Computed values

crystal	symmetry	system	functional	remark	result
TlMnBr3	#221	in the TlMnCl3 lattice	GGA-PBEsol	-	hole mass (harmonic mean over directions) 0.551 m_e; largest spin moment on one atom 4.010 μB
Mg2AuZn3	#166	-	PET-OMat-S (machine-learned potential)	-	bulk modulus 74 GPa
MnFe4Pd2Ni	#123	-1.2% axial strain in the [100] direction	r²SCAN	-	density of states within about 0.2 eV of the Fermi level 0.622 states/eV per atom; spin polarisation near the Fermi level -56.85 %; largest spin moment on one atom 3.563 μB; energy relative to the unstrained cell 1.444 meV/atom; uniaxial stress, positive in tension -2.933 GPa
BeMg2SSe2	#44	-	r²SCAN	-	shear modulus (Hill average) 25.05 GPa; Young's modulus (Hill average) 66.27 GPa; Poisson's ratio (Hill average) 0.323; longitudinal speed of sound in a polycrystal 5.519 km/s; transverse speed of sound in a polycrystal 2.823 km/s
CsRbBrI	#123	-3% axial strain in the [100] direction	PET-OMAD-S (machine-learned potential)	-	energy relative to the unstrained cell 1.247 meV/atom; uniaxial stress, positive in tension -0.250 GPa
wurtzite MgS	#186	initially wurtzite	LDA	doubtful: it includes the strain energy of another functional's geometry	energy relative to the P3m1 structure -4.41 meV/atom
InGa2Sb3As6	#156	in the InGa2Al3As6 lattice	HSE	-	theoretical band gap 0.00 eV
Ti5Rh3	#123	-	GGA-PBEsol	-	density of states within about 0.2 eV of the Fermi level 0.784 states/eV per atom
Mo4ReS9Te	Cm	-1.6% biaxial strain in the (001) plane	r2SCAN+D3(BJ)	-	density of states within about 0.4 eV of the Fermi level 0.423 states/eV per atom; spin polarisation near the Fermi level 14.19 %; largest spin moment on one atom 0.525 μB
GeAs2	#55	-	SevenNet-0+D3(BJ) (machine-learned potential)	-	volume 23.2 Å³ per atom
HgMg2S2Te	#156	-	revTPSS	-	formation energy -0.87 eV per atom
Ni4AuIn	C2/m	at 7.5 GPa	r²SCAN	-	lattice constant a 8.488 Å; lattice constant b 3.465 Å; lattice constant c 5.422 Å; density 12.00 g/cm³; mean distance to the nearest neighbour 2.525 Å; shortest distance from Au to its first shell of neighbours 2.598 Å